Calculated properties

1. Mo8W [I4/mmm], (100) face, thickness t = 9.4 Å: PBEsol workfunction 3.98 eV
2. SnAg4Se5, (001)-oriented slab, approximately 8 Å thick, with Pb on the outermost Sn sites: r2SCAN workfunction 4.75 eV